threefold-coordinated Ge with two Si and one Ge neighbours and an unpaired dangling bond, near SiO<sub>2</sub> on relaxed Si<sub>0.75</sub>Ge<sub>0.25</sub>(001), 1.4 Å into the Si0.75Ge0.25 from interface 1, total charge +1, reaction: Ge-H + H on an anion → bare Ge + H2 / hybrid DFT (HSE06) (remark: one path at one site in one model; the reactants have a lower arrangement; this method missed its lab check) / energy of the initial state relative to the neutral dangling bond alone, H2 in the gas and a hole at the valence edge of Si0.75Ge0.25: 0.26 eV